Within r2SCAN+rVV10, the band of the Si-H stretch of SiH bonded to three Si (3 modes per cell) at the reacting site after the step Si-H* + Hf(OMe)4 → Si-Hf(OMe)3* + MeOH on Si(100)-(2×1)-H phase with all dimers doubly occupied as H–Si–Si–H (supercell cross-section 1.2 nm²) (remark: the product may have lower forms) is found to have a mean length of the stretching bonds of 1.497 Å and a Cartesian force constant between the bond's two atoms (along the bond) of 15.6 eV/Å².
Within PBEsol, the band of the O-H stretch of hydrogen-bonded OH bonded to Si (one mode per cell) at the reacting site after the step O-H* + Ir(EtCp)(cod) → O-Ir(cod)* + EtCpH (cod = 1,5-cyclooctadiene) on α-cristobalite SiO2(101) with 4.9 single silanols per nm² (1.6 nm² cell) (remark: another conformer than in r2SCAN+rVV10; the product may have lower forms) is found to have a mean length of the stretching bonds of 0.997 Å.
The band of the Al-O stretch of O bonded to Al and two Zn (one mode per cell) at the reacting site after the step O-AlCl2* + H2O → O-AlCl(OH)* + HCl (earlier: AlCl3 monomer binds at O-H and loses Cl as HCl) on amorphous InGaZnO4 surface with 6.9 OH groups per nm² (supercell cross-section 1.2 nm²) was studied in PBEsol (remark: one small patch, and a learned potential made the glass; the product may have lower forms), where its mean length of the stretching bonds equals 1.745 Å.
The band of the antisymmetric Mo-Cl stretch of Cl bonded to Mo and Ru (one mode per cell) at the reacting site after the step MoCl4* → MoCl3* + Cl* (earlier: MoCl5 dissociates at its bond to Cl) on bare Ru(0001) (1.0 nm² cell) was studied in PBEsol (remark: the product may have lower forms), where its mean length of the stretching bonds equals 2.354 Å.
The band of the antisymmetric Hf-O stretch of OH bonded to two Hf (the higher in wavenumber of 2 such; one mode per cell) at the reacting site after the step O-HfCl3* + H2O → O-HfCl2(OH)* + HCl (earlier: HfCl4 binds at O-H and loses Cl as HCl) on amorphous HfO2 surface with 6.7 OH groups per nm² (supercell cross-section 1.2 nm²) was studied in r2SCAN+rVV10 (remark: one small patch, and a learned potential made the glass; the product may have lower forms), where its mean length of the stretching bonds equals 2.076 Å and its Cartesian force constant between the bond's two atoms (along the bond) equals 7.7 eV/Å².
The band of the antisymmetric N-H stretch of weakly hydrogen-bonded NH2 bonded to Si (6 modes per cell) at the reacting site before the step N-H* + HfBr4 → N-HfBr3* + HBr on β-Si3N4(0001) with 6.0 NH2 and 6.0 NH per nm² (1.5 nm² cell) was studied in PBEsol, where its mean length of the stretching bonds equals 1.023 Å.
The band of the C-H stretch of CH bonded to two C and Ir (the lower in wavenumber of 2 such; one mode per cell) at the reacting site before the step C5H5* + H* → CpH (earlier: CpH dissociates at a bond to H) on bare iridium (111) substrate (supercell cross-section 1.0 nm²) was studied in r2SCAN+rVV10, where its mean length of the stretching bonds equals 1.089 Å and its Cartesian force constant between the bond's two atoms (along the bond) equals 31.4 eV/Å².
Within r2SCAN+rVV10, the band of the Mo-O stretch of OH bonded to Mo (one mode per cell) at the reacting site after the step O-MoCl4* + H2O → O-MoCl3(OH)* + HCl (earlier: MoCl5 binds at O-H and loses Cl as HCl) on hydroxylated α-Al2O3(0001) surface with 15.3 bridging OH groups per nm² (supercell cross-section 1.4 nm²) (remark: the product may have lower forms) is found to have a mean length of the stretching bonds of 1.924 Å and a Cartesian force constant between the bond's two atoms (along the bond) of 17.4 eV/Å².